Calculations on ZnMoO2 (P42/mmc) with r²SCAN+U yield a ρ_calc of 6.14 g/cm³ and a formation energy with respect to competing phases of 148 meV per atom.

Calculations on CuBe2 (I4/mmm) with DFT (r2SCAN) yield a ρ_calc of 5.02 g/cm³, a formation energy with respect to competing phases of 66 meV per atom, a crystal binding energy relative to isolated atoms of 3.91 eV per atom and a DOS at the Fermi level of 0.17 per eV per atom.